* the aqueous cleavage of the Si-O bond of Si(OH)3-OGe(OH)3 (a cluster model of SiGe's oxide) by water (helped by NH3), 3 further explicit waters, etchant at 1 mol/L, associative path: PBE0-D3(BJ)/SMD//B3LYP-D4 (remark: this method missed its lab check) Gibbs energy barrier at 25 °C (largest rise from the reactants or any minimum reached first) 62.9 kJ/mol, log10 of the Eyring rate per bond in s⁻¹ (25 °C, 1 mol/L of etchant) 1.8